DFT results

With ωB97M-V (PySCF, def2-TZVPD), we obtain for H₃Si-NH₂ bond activation by insertion of SiHF a binding energy Eb of the complex of 77.97 kJ/mol.
Calculations on a Σ3(112) tungsten grain boundary with nitrogen segregated to interstitial site 1 with r2SCAN (our DFT code, on a learned potential's structure, mesh ang: 32) yield a GB segregation energy E_seg per defect of -1.85 eV and a GB energy of -1.54 J/m².
Calculations on B substituting for Si in plane 3 (site 1, 4 Si neighbors) at the a-Ti₀.₅₀Si₀.₅₀/Si interface, wide sample 1 with HSE06 (VASP, unrelaxed, spin: True) yield a segregation energy relative to the bulk of -1.20 eV and an electron SBH shift of 0.199 eV.
Calculations on a Σ5(310) GB in Mo with S substituted at the expanded site (2× supercell) with r2SCAN yield a GB segregation energy E_seg per defect of -1.85 eV, a GB energy of 0.89 J/m², an excess volume Vex of 0.673 angstrom and a RA of 0.974 fΩ m².